HSE06+D3(BJ) gives an O vacancy near the interface of a-Al2O3 on ML MoS2 (3.8 Å into the amorphous Al2O3 from interface 2, at a site bonded to 3 Al) (remark: one site in one model; this method missed its lab check) an A_iso(27Al) of the atom with the highest spin population, q = +1 of 842.9 MHz.
DFT-HSE06 gives V_O near the a-HfO2/a-Al2O3 interface (3.0 Å into the amorphous Al2O3 from interface 1, at a site bonded to 3 Al) (remark: one site in one model; this method missed its lab check) an A_iso(27Al) of the atom with the highest spin population, q = +1 of 934.4 MHz.